Computed values

Calculations on the reaction TiCl4 → TiCl3* + Cl* (with one of the surface's OH pulled off it and onto the Ti, so that the unit has no bond to the surface) on Cu2O(100) with 5.6 bridging OH per nm² (a model of copper's native oxide) (1.43 nm² cell) with r2SCAN+rVV10 (remark: this method missed its lab check on barriers; includes a rearrangement of the surface) yield a ΔE‡ (from the adsorbed state) of 0.06 eV. Calculations on a vacuum-separated ZrO$_2$ ($\bar{1}$11) slab containing 5 cation layers and constructed from the monoclinic structure (space group P21/c) (H$_2$O uptake: 5 per 44 Å² per face) with LDA on r2SCAN+rVV10 geometries (remark: the same calculation in r2SCAN+rVV10 missed its lab check) yield a γ$_{surf}$ (mean of both faces, relative to the crystal and free H2O at 0 K) of -1.26 J m⁻² and a reaction energy per H$_2$O taken up by the bare film (negative if exothermic) of -1.417 eV. With optB88-vdW//r2SCAN+rVV10, we obtain for the reaction O-H* + HfI4 → O-HfI3* + HI at a full inhibitor layer of butanethiol (bound by BuSH + OH* → C4H9S* + H2O; 3.3 per nm²), less one molecule per cell, on amorphous HfO$_2$ with 6.7 OH/nm² (A = 1.19 nm² per cell) (remark: not checked against measurements; one patch of a glass that a learned potential made) a reaction energy from the separated reactants to the adsorbed products of -1.10 eV. Calculations on the Si-Br cleavage reaction between the HF$_2$⁻ anion and halogen-etched silicon in aqueous media (cluster model: Si(SiH$_3$)$_3$-Br) (plus 3 explicit H2O, etchant conc. 1 M, proceeding associatively) with DLPNO-CCSD(T)/CBS//B3LYP-D4 plus ωB97M-V/SMD solvation (remark: this method missed its lab check; rough, as its top isn't a saddle) yield an activation free energy at 25 °C (largest rise from the reactants or any earlier minimum) of 42.6 kJ/mol and a per-bond log10 TST rate (rate in s⁻¹) for 1 M etchant at T = 25 °C of 5.3. With binary-encounter-Bethe (BEB) theory on Hartree-Fock orbitals with an ωB97M-V threshold, we obtain for gaseous GaCl(NEt2) (name: chloro(diethylamido)gallium) (remark: not checked against measurements) a total electron-impact ionization cross section Q$_{ion}$(70 eV) of 18.5 Å², a total electron-impact ionization cross section Q$_{ion}$(100 eV) of 18.1 Å², a total electron-impact ionization cross section Q$_{ion}$(200 eV) of 14.5 Å², a total electron-impact ionization cross section Q$_{ion}$(500 eV) of 8.66 Å² and a total electron-impact ionization cross section Q$_{ion}$(1000 eV) of 5.33 Å². Calculations on the etch step (*Si)SiBr3 → *SiBr + SiBr2(g) (SiBr2 leaving; once the site has reacted with 2 HBr) on silicon (100) surface in the 2×1 reconstruction with one hydrogen atom at each end of every dimer (simulation cell of 1.18 nm²) with transition-state theory on HSE06-D3(BJ)//r2SCAN+rVV10 with a CCSD(T) cluster correction (remark: r2SCAN+rVV10 missed its lab check on barriers; the products lie above the transition state; the saddle may be that of another motion) yield a log₁₀[k(25 °C)/s⁻¹] for the barrier-crossing step of -10.6, a log₁₀[k(250 °C)/s⁻¹] for the barrier-crossing step of -0.4 and a log₁₀[k(600 °C)/s⁻¹] for the barrier-crossing step of 5.0. Calculations on the Pt interstitial in indium gallium zinc oxide in R3m, rhombohedral (chemical potentials referenced to the elemental phases) with r2SCAN with HSE06 band edges (remark: a lower state may be missing; not checked against measurements) yield an E$_{form}$ (E$_F$ at midgap) of 2.94 eV and a ground-state defect charge for E$_F$ − E$_V$ = E$_g$/2 of 2 e. With RPBE//rev-vdW-DF2, we obtain for NH$_3$* → NH$_2$* + H* on Ru(0001) precovered with 9.8 NH/nm² (in-plane cell area 1.02 nm²) (remark: not checked against measurements; the layer rearranges into a higher form than its reference, and a lower one may exist) a ΔE of reaction with adsorbates at infinite separation of 0.55 eV. Calculations on polar Pca2₁ Hf$_{0.5}$Zr$_{0.5}$O$_2$ containing Yb on 12.5% of cation sites together with compensating O-site vacancies on 3.12% of O sites (zero external stress, one Hf$_{14}$Zr$_{14}$Yb$_4$O$_{62}$ SQS supercell, one domain, index 1 for the long axis and 3 for the polar axis, pointing along P relative to fluorite) with r2SCAN+rVV10 (remark: not checked against measurements) yield an elastic stiffness C$_{44}$ of 74 GPa, an elastic stiffness C$_{55}$ of 64 GPa and an elastic stiffness C$_{66}$ of 100 GPa. Calculations on the gas-phase reaction e + CoOF → CoF + O⁺ + 2e with ωB97M-V//ωB97X-D3(BJ) (remark: not checked against measurements; a ground state's spin is unsure; spin-contaminated) yield a thermodynamic threshold energy at 0 K of 17.90 eV. With B2GP-PLYP-D3(BJ)//ωB97X-D3(BJ), we obtain for the gas-phase ion-pair dissociation e⁻ + MoBr$_5$ → MoBr$_4$⁺ + Br⁻ + e⁻ (remark: not checked against measurements) a thermodynamic threshold energy at 0 K of 6.42 eV. With optB88-vdW//rev-vdW-DF2, we obtain for the reaction Co(tmeda)Cl* → CoCl* + tmeda* on Si-terminated CoSi2(111) (tmeda: tetramethylethylenediamine) (remark: the same calculation in rev-vdW-DF2 missed its lab check; only an estimate, as no saddle converged) a forward barrier E$_a$,fwd, referenced to the adsorbed reactant of 0.22 eV. Calculations on Pt(MeCp)Me3 adsorbed on bare α-Al2O3(0001) (coverage 0.73 per nm², intact) with r2SCAN+rVV10 (remark: not checked against measurements) yield an adsorption energy (negative if bound) of -1.30 eV. With r²SCAN, we obtain for copper in Fm$\bar{3}$m, cubic (under equibiaxial tensile strain in the (100) plane, relaxed along the normal) a ρv² of the softest acoustic branch as q → 0 (ε$_{biaxial}$ = 5%) of 10.8 GPa. With B2GP-PLYP-D3(BJ)//ωB97X-D3(BJ), we obtain for the electron-attachment-induced fragmentation of vapor-phase RuO$_2$(OH) into RuO(OH)⁻ and neutral O (remark: not checked against measurements; a ground state's spin is unsure) a thermodynamic threshold energy at 0 K of 3.43 eV. With r2SCAN+rVV10+SOC, we obtain for vanadium on W's site in free-standing monolayer 2H-WS$_2$ (remark: a carrier spreads over the cell; such values missed their lab check) a trap level E$_t$ − E$_v$ (0/1-) of 0.45 eV, a trap depth E$_c$ − E$_t$ (0/1-) of 1.26 eV and an ε(0/-1) vs. vacuum of -5.27 eV. With RPBE//rev-vdW-DF2, we obtain for RhH(PF$_3$)$_2$* on Al/Rh-terminated RhAl(110) (remark: the same calculation in rev-vdW-DF2 missed its lab check) a formation energy referenced to solid Rh and gas-phase HF, PH$_3$ and H$_2$ of -3.87 eV. Calculations on the first activated complex formed as HF splits the gallium–phosphorus bond of Ga(OH)$_2$(H$_2$O)-PH$_2$ (a cluster mimicking GaP) in aqueous solution (4 further explicit waters, etchant at 1 mol/L, a path on which the metal first binds the new group; at this point: H transfer) with B3LYP-D4/C-PCM yield a Ga–P distance to the leaving group of 2.363 Å and a magnitude of the imaginary frequency ν‡ of 804 cm-1. With r2SCAN on r2SCAN+rVV10 geometries, we obtain for a surface Ir atom (bonded to 9 Ir, and to W of the adsorbate; level with the adsorbate-free surface's top heavy atom) beside reacted WCl6 (split into Cl5W (on Ir) and Cl (on Ir)) on adsorbate-free Ir (111) facet (θ = 0.98 nm⁻²) (remark: other products may be lower) a net Bader charge of the iridium atom in the ground state of -0.18 e and a net Bader charge of the core-ionized iridium atom, core-hole charge included of -0.33 e. Calculations on Cd on the Si site in 4H-silicon carbide (4H polytype, Si(h) site, q = -2, no phonon-carrier scattering, defect concentration 1×10²⁰ cm⁻³) with r2SCAN + T-matrix and Boltzmann transport (remark: this method missed its lab check on dopants that give free carriers; the defect's scattering is probably a little low) yield a lattice thermal conductivity perpendicular to the c axis at 300 K of 169 W m-1 K-1 and a c-axis lattice thermal conductivity κ$_L$ at 300 K of 147 W m-1 K-1. Calculations on the reaction Si-O + NH3 → Si-NH2 + H-O of one molecule with one Si-O bond in a-Al$_2$SiO$_5$ (for cleavage of one 1.6 Å bond chosen for its low final-state energy, with attack on Si bound to 4 O and the leaving O bridging 1 Si and 1 Al at 156°) with rev-vdW-DF2 on r2SCAN+rVV10 geometries (remark: barely checked against measurements; a learned potential made the glass; other bonds change too; probably about 0.2 eV too low, to judge by coupled cluster on molecules; the search is unsure in glasses with a metal; the highest of 3 saddles; includes the molecule's move from another atom, where it may react more easily; a higher saddle may lie on the way) yield an activation energy relative to the molecule's lowest-energy state next to the bond of 2.17 eV. With r²SCAN, we obtain for an extra Ir atom in organosilicate glass (SiCOH) with two methyl groups to three Si (charge +2, mean over cells' lowest sites) (remark: this method missed its lab check; the glass is a bond-switching model) a nearest-neighbour distance from Ir of 1.74 Å. Calculations on cleavage of bromine from surface-bound SiHBr$_3$, with SiHBr$_2$ and Br both staying adsorbed, on Mo$_3$Si(110) terminated by silicon with optB88-vdW//rev-vdW-DF2 (remark: not checked against measurements) yield a ΔE of reaction with adsorbates at infinite separation of -1.34 eV. With HSE06 on r2SCAN+rVV10 geometries, we obtain for zb-GaN:Zr with Zr on 18.8% of cation sites and compensating cation vacancies on 6.25% (0 GPa, Ga$_{36}$Zr$_9$N$_{48}$ quasirandom supercell, single configuration) (remark: this method missed its lab check) a theoretical bandgap energy (counting any defect levels) of 2.59 eV. Calculations on ZrO$_2$:(Sc,Ta) in the polar Pca2₁ phase, on 12.5% and 12.5% of cation sites respectively (zero external stress, one Zr$_{24}$Sc$_4$Ta$_4$O$_{64}$ SQS supercell, one domain, index 1 for the long axis and 3 for the polar axis, pointing along P relative to fluorite) with DFT-LDA (remark: not checked against measurements) yield an elastic stiffness C$_{11}$ of 392 GPa, an elastic stiffness C$_{22}$ of 389 GPa, an elastic stiffness C$_{33}$ of 370 GPa, an elastic stiffness C$_{23}$ of 130 GPa, an elastic stiffness C$_{13}$ of 121 GPa and an elastic stiffness C$_{12}$ of 159 GPa. Calculations on Cu on the Si site in low quartz (silicon dioxide) (charge -2, spin 1/2, about C2 symmetry, nucleus: Si with 4 O at 1.56 to 1.65 Å, 3.12 Å from the atom with the most spin, mean of 2 alike) with r2SCAN on HSE06 geometries (remark: the isotropic part lacks core polarization) yield a Fermi-contact hyperfine coupling a for silicon-29 of -4.28 MHz and a ²⁹Si dipolar hyperfine coupling T (A∥ = a$_{iso}$ + 2T) of -0.84 MHz. With r²SCAN, we obtain for an In atom (neighbours O at 2.04, 2.16, 2.18, 2.21, 2.21 and 2.30 Å; nearest metal Ga at 2.98 Å; 4.09 Å from the defect) at interstitial H (charge 0; as H on metal; nearest metals Zn at 1.6 Å, Ga at 2.5 Å, Zn at 2.8 Å, Ga at 3.0 Å and In at 3.2 Å) in amorphous In-Ga-Zn oxide (In:Ga:Zn = 1:3:2) (remark: a learned potential made the glass; the structure isn't a minimum in HSE06; this method's Ga and In couplings were 30 to 70% too small in two measured radicals; the isotropic part lacks core polarization; this form is never the stable one in HSE06) a ¹¹⁵In isotropic hyperfine coupling constant of -23.5 MHz, a ¹¹⁵In hyperfine coupling tensor principal component (smallest in magnitude) of -19.8 MHz, an intermediate-magnitude principal value of the ¹¹⁵In hyperfine tensor of -25.2 MHz and a ¹¹⁵In hyperfine coupling tensor principal component (largest in magnitude) of -25.6 MHz. With RPBE + defect scattering theory, we obtain for Ge on the Si site in dinickel silicide in Pnma, orthorhombic (remark: not checked against measurements) an isotropic average of the dilute-limit defect resistivity per at.% of 0.351 μΩ cm per at.%. With r2SCAN-D4/SMD//B3LYP-D4, we obtain for HF-induced Si–C bond scission in SiF$_3$–CH$_3$ (low-k OSG cluster model) in water (no further explicit waters, etchant at 1 mol/L, direct path with no adduct) (remark: this method missed its lab check; the change with temperature is unreliable) a per-bond log10 TST rate (rate in s⁻¹) for 1 M etchant at T = 80 °C of -10.4. Calculations on the surface reaction Ru(CH$_3$CH(CH$_2$)CH$_3$)Cl(CO)$_3$(ads) + H(ads) → RuCl(CO)$_3$(ads) + CH$_3$CH(CH$_3$)CH$_3$(ads) on aluminum-terminated RuAl(100) with optB88-vdW//rev-vdW-DF2 (remark: the same calculation in rev-vdW-DF2 missed its lab check) yield a barrier height from the separately adsorbed reactants of 1.59 eV. With r²SCAN, we obtain for Cu on Zn's site at the prismatic stacking fault on (11-20) in ZnO in P63mc (with a shift of 1/2[1-101], charge -1) (remark: the charge may not stay on the guest) a Bader charge on Cu at the site closest to the fault plane of 0.69 e, a nearest-neighbour distance of Cu at the site closest to the fault plane of 1.888 Å, a Bader charge on Cu in the bulk-like region far from the fault of 0.84 e and a d$_{NN}$(Cu) far from the fault of 2.005 Å. With ωB97M-V/C-PCM//B3LYP-D4, we obtain for the aqueous cleavage of the Ge-H bond of Ge(GeH3)(OH)2-H (a cluster model of germanium) by F⁻ (3 further explicit waters, etchant at 1 mol/L, associative path) (remark: this method missed its lab check; the change with temperature is unreliable; ωB97M-V's barriers for Ge and SiGe are far above those from measured etch rates) a per-bond log10 TST rate (rate in s⁻¹) for 1 M etchant at T = 80 °C of -9.4.